First-principles data

formula	case	functional	remark	result
isolated slab with 6 metal-atom layers built from bulk P42/nmc HfO2 in the (001) orientation	indexed on a 3.6 × 3.6 × 5.2 Å cell, with 4 H2O taken up on each face per 25 Å² cell	r²SCAN+rVV10	not checked against measurements; the film left that phase as it relaxed, and what it became depends on the search; some molecules are loosely bound and turn easily; sensitive to the arrangement of H	cation interlayer distance d_1,2, counted from the higher-vacuum-level face 2.612 Å; cation interlayer distance d_2,3, counted from the higher-vacuum-level face 2.606 Å; cation interlayer distance d_3,4, counted from the higher-vacuum-level face 2.606 Å; cation interlayer distance d_4,5, counted from the higher-vacuum-level face 2.605 Å; cation interlayer distance d_5,6, counted from the higher-vacuum-level face 2.608 Å
the reaction hfac* + H2O2* → Hhfac* + OOH* on Rh(111)	Hhfac: hexafluoroacetylacetone (enol), hfac: hexafluoroacetylacetonate	harmonic transition-state theory on rev-vdW-DF2	this method missed its lab check on barriers; a lower minimum lies just before the saddle	log10 of the forward rate constant in s⁻¹ at 200 °C, per site at unit coverages 10.8; log10 of the forward rate constant in s⁻¹ at 300 °C, per site at unit coverages 10.9; log10 of the forward rate constant in s⁻¹ at 400 °C, per site at unit coverages 10.9
interstitial hydrogen just below the silicon-terminated (112) surface of tetragonal WSi2	the most weakly bound atom of an adsorbed layer of 9.7 H atoms/nm² (8 per cell), with the others left on the surface, most stable site up to 2.15 Å deep	rev-vdW-DF2	-	largest atomic displacement in the host lattice caused by all the cell's hydrogen atoms together 0.54 Å; substrate deformation energy per supercell caused by all its H atoms 0.77 eV
tetragonal (P42/nmc) HfO2 with Y on 3.12% of the cation sites and Nb on 3.12% of the cation sites	stress-free, one quasi-random Hf30YNbO64 cell	r2SCAN	the same calculation in r2SCAN+rVV10 missed its lab check	E − E_Pca2_1 69.2 meV per formula unit
tetragonal (P42/nmc) ZrO2 with Y on 3.12% of the cation sites, Ga on 3.12% of the cation sites and compensating vacancies on 1.56% of the O sites	stress-free, one quasi-random Zr30YGaO63 cell	r²SCAN+rVV10	not checked against measurements	computed band gap Eg (counting any defect levels) 4.54 eV
gas-phase dissociative electron attachment e⁻ + MoMeF → MoF⁻ + CH3	-	CCSD(T)//ωB97X-D3(BJ)	not checked against measurements; a ground state's spin is unsure	thermochemical threshold at 0 K 1.48 eV
rutile GeO2	Co at the Ge position (CoGe), in its lowest form at each charge	HSE06	not checked against measurements	lowest diagonal component of the elastic dipole tensor in its principal axes, for charge state -1 and a Fermi level at the valence band edge (positive if it swells the crystal) -1.8 eV; middle of the three eigenvalues of the elastic dipole P, charge state q = -1, Fermi level pinned at the VBM, P > 0 for expansion 0.1 eV; largest principal elastic dipole component, q = -1, Fermi level referenced to and set at the VBM (positive sign for lattice dilation) 1.0 eV
non-crystalline In–Ga–Zn oxide with [In]:[Ga]:[Zn] = 2:2:1	O atom (bonded to 1 In, 1 Ga and 2 Zn at 1.87 to 2.27 Å), defect-free, quenched sample 6	r²SCAN with semicore states	such values missed their lab check; a learned potential made the glass	oxygen-17 quadrupolar coupling C_Q -3.64 MHz
4H-SiC	Sn at the C position (SnC), on the 2b site with 4 Si neighbours at a mean 1.88 Å	DD-RSH-CAM	-	nearest-neighbour Sn–Si distance, charge state +3 2.32 Å; Sn off-site displacement, q = +3 0.08 Å; nearest-neighbour Sn–Si distance, charge state +2 2.31 Å; Sn off-site displacement, q = +2 0.07 Å; nearest-neighbour Sn–Si distance, charge state +1 2.31 Å; Sn off-site displacement, q = +1 0.04 Å
O dangling bond (backed by one Si) near the interface of SiO2 on Si(001) under 1.5% biaxial compression	5.4 Å into the amorphous SiO2 from interface 1	HSE06	one site in one model; shallow levels aren't counted; a nearby site is lower; a lower state of another sort isn't counted	stable charge state throughout the Si band gap -1 e
isolated neutral C–Ca diatomic system	lowest electronic state found, classical scattering by the repulsive part of the potential, Ca striking C at rest, by laboratory energy	scalar-relativistic r²SCAN	not checked against measurements	−(1/N)(dE/dx)_n at E = 434 eV 302 eV Å²; −(1/N)(dE/dx)_n at E = 1301 eV 514 eV Å²; −(1/N)(dE/dx)_n at E = 4337 eV 709 eV Å²; −(1/N)(dE/dx)_n at E = 13010 eV 828 eV Å²
otherwise H-terminated Si(001)-(2×1) with rebonded SB steps	reaction Si2H6(g) → Si2H5* + H* (dissociative adsorption) at two neighbouring rebonded atoms at a step's foot (bare Ge and bare Ge), 4.73 nm² cell	RPBE//r²SCAN+rVV10	not checked against measurements	energy of adsorption before reaction, with negative values for bound states 0.08 eV; reaction energy relative to the separated reactants -1.37 eV